compound  symmetry  case  method  remark  result
monoclinic actinium bismuth sulfide AcBi3S6  P2_1/m  S-site vacancy (V_S), 2e site, x = 0.1, y = 0.25, z = 0.93, in the growth limit that most favours the defect  r²SCAN+rVV10 with HSE06 band edges  further charges may be stable  E_f(q = +2, EF = E_VBM) -1.02 eV; E_f(q = +1, EF = E_VBM) 0.20 eV; E_f(q = 0, EF = E_VBM) 1.20 eV
orthorhombic KF·2H2O (010)  Pmc2_1  terminated by FH2 over H  r²SCAN+rVV10  -  tensile surface stress τ averaged over in-plane directions 0.7 N/m
tetragonal CuIn2PS2 (001)  I-4m2  terminated by half a layer of Cu over S  r2SCAN meta-GGA  -  tensile surface stress τ averaged over in-plane directions -0.2 N/m
half-Heusler ScNiSb  F-43m  O on Sb's site, in the growth that favours it most  r²SCAN with HSE06 band edges  -  E_form (EF at midgap) 5.16 eV
monoclinic Bi2Si2O7 (010)  C2/m  terminated by Bi over 2 O, from the bulk band edges  HSE06 hybrid DFT  -  electron affinity χ 2.54 eV
orthorhombic erbium hafnium sulfide Er2HfS5  Pnma  Hf-on-Er antisite defect (Hf_Er)  r²SCAN with HSE06 band edges  4f levels left out  trap level Et − Ev (+1/0) 2.01 eV; trap depth Ec − Et (+1/0) 0.07 eV
triclinic indium selenide InSe3  P1  O dopant on a Se site (O_Se), 1a site (0.56, 0.9, 0.86), most favorable growth conditions for the defect  r²SCAN+rVV10 with HSE06 band edges  further charges may be stable  E_f(q = +1, EF = E_VBM) 0.88 eV; E_f(q = 0, EF = E_VBM) 1.03 eV; E_f(q = -2, EF = E_VBM) 2.83 eV
chalcopyrite CuInSe2  -  In interstitial (In_i)  r²SCAN with HSE06 band edges  further charges may be stable  ZPL energy for electron capture by the +2 charge state 0.44 eV; E_rel (e⁻ capture at q = +2) 0.16 eV; average phonon energy for electron capture in charge state +2 24 meV; classical ΔEb for nonradiative electron capture at charge +2 0.13 eV; peak emission energy Eem for electron capture at charge +2 (if radiative) 0.28 eV; PL FWHM (300 K, electron capture, initial charge +2) 0.22 eV
Ba4In2Te2S5  P4/mbm  -  r²SCAN+rVV10  -  formation enthalpy -1.80 eV per atom
monoclinic Cu2HgSnSeS3  Cm  Co dopant on a Sn site (Co_Sn)  r²SCAN with HSE06 band edges  -  unpaired electron count at charge +1 0.00; unpaired electron count at charge -1 4
orthorhombic CuMnO3F (011)  Imma  terminated by F over O  r2SCAN meta-GGA  -  E_vac − EF 7.88 eV
orthorhombic titanium cobalt boride TiCo2B4 (101)  Immm  terminated by half a layer of Ti over B  r2SCAN meta-GGA  -  displacement of surface titanium atoms away from the middle of the slab -0.11 Å
BeTe  F-43m  interstitial Be, in the growth that favours it most  r²SCAN with HSE06 band edges  -  E_form (EF at midgap) 3.64 eV
trigonal sodium magnesium telluride Na14Mg2Te9  P-3  Sb dopant on a Te site (Sb_Te), 6g site at (0.05, 0.69, 0.66)  r²SCAN+rVV10 with HSE06 band edges  -  unpaired electron count at charge +3 0.00; unpaired electron count at charge +1 0.00; unpaired electron count at charge 0 1; unpaired electron count at charge -1 0.00
monoclinic BaGeSiS4  P2_1/m  La dopant on a Ba site (La_Ba), under the most favorable growth conditions for the defect  r²SCAN+rVV10 with HSE06 band edges  further charges may be stable  E_form (EF at midgap) 0.87 eV
Co3S4  Fd-3m  (100) surface, ending in half a plane of Co over 2 S  r2SCAN meta-GGA  -  calculated band gap energy at the crystal face 0.00 eV